We ran r2SCAN on URuS3 (Pnma) and found that its formation energy is -1.3 eV/atom.
We ran r2SCAN on Dy<sub>5</sub>Si<sub>3</sub>C (P6<sub>3</sub>/mcm) and found that its absorption of a small sphere in water (400 to 700 nm) is 16 μm²/μm³ and its absorption of a small sphere in water (700 to 1350 nm) is 6.6 μm²/μm³.
We ran r2SCAN+rVV10 on Tl<sub>4</sub>PoSe<sub>4</sub> (C2/m) and found that its electron density of states mass is 0.54 m_e, its effective density of conduction states at 300 K is 9.9e+18 per cm³, its distance to the next conduction band is 0.71 eV, its hole mass is 0.36 m_e, its hole density of states mass is 0.35 m_e and its effective density of valence states at 300 K is 5.1e+18 per cm³.
We ran r2SCAN on Sc<sub>12</sub>Ni<sub>6</sub>In (Im-3) and found that its nearest neighbours (Ni–Ni) is 2.32 Å, its nearest neighbours (Sc–Ni) is 2.45 Å and its nearest neighbours (Sc–In) is 3.19 Å.
We ran r2SCAN on La<sub>2</sub>Pd<sub>6</sub>AlB (R-3m) and found that its electrons per atom (filled shells, La 5d) is 1.9, its band centre from the Fermi level (filled shells, La 5d) is -2.91 eV, its electrons per atom (filled shells, La 4f) is 0.2, its band centre from the Fermi level (filled shells, La 4f) is -2.65 eV, its electrons per atom (filled shells, Pd 4d) is 9.2 and its band centre from the Fermi level (filled shells, Pd 4d) is -3.57 eV.
We ran HSE06 on MgBr2·6H2O (C2/m) and found that its calculated band gap is 5.6 eV.
When YbSi<sub>3</sub> (I4/mmm) is calculated with r2SCAN, the plasma frequency is 3.39 eV, the rms Fermi velocity is 3.61 ×10⁵ m/s, the resistivity times mean free path is 17.1 ×10⁻¹⁶ Ω m², the lowest plasma frequency is 3.24 eV, the highest plasma frequency is 3.46 eV and the resistivity times mean free path along best axis is 16.5 ×10⁻¹⁶ Ω m².
We ran r2SCAN on Ca<sub>2</sub>Ru<sub>3</sub>O<sub>8</sub> (C2/m) and found that its volume is 13 Å³/atom.
We ran r2SCAN on MgNi2RuC (P4/mmm) and found that its resistivity times mean free path along worst axis is 98.3 ×10⁻¹⁶ Ω m².
We ran r2SCAN+rVV10 on FeOTe (Pmma) (remark: metallic, and in good metals electrons carry most of the heat) and found that its bulk over shear modulus is 1.96, its longitudinal sound speed is 5.06 km/s, its transverse sound speed is 2.79 km/s, its mean sound speed is 3.11 km/s, its Debye temperature is 362 K and its minimum lattice thermal conductivity is 0.90 W/(m K).
When Cs<sub>3</sub>NbPoS<sub>3</sub> (R3m) is calculated with r2SCAN+rVV10, the hole mass (in the ab plane) is 8.7 m_e and the hole mass (along c) is 12 m_e.
When K<sub>5</sub>Pb<sub>3</sub>As<sub>3</sub> (Pnma) is calculated with r2SCAN with spin–orbit coupling, the valence spin splitting is 0.00 meV, the valence spin splitting coefficient α is 0.00 eV Å, the conduction spin splitting is 0.00 meV and the conduction spin splitting coefficient α is 0.00 eV Å.